formula; case; functional; shortest N–Rh bond length between adsorbate and surface [Å]; longest C–C bond in the adsorbed species [Å]; adsorbate C–N bond length [Å]
(CH3)3CNH2 adsorbed on Rh(111) precovered with 1.9 (Cp) per nm²; 1.57 nm² cell; rev-vdW-DF2; 2.18; 1.54; 1.50